Computed values

Crystal & Space group & Functional & Remark & Magnetic moment [Bohr magnetons per atom] \\
\hline
FeSnAs & P213 & r2SCAN+rVV10 & - & 0.00 \\
Sr6Ge & C2/m & DFT-r2SCAN & the magnetic order is undecided & 0.03 \\
Ca3Pm3TlCSbN & P4mm & DFT-r2SCAN & 4f moments left out & 0.00 \\
Ca5MnBi2N2 & P4/mmm & r2SCAN+rVV10 & - & 0.00 \\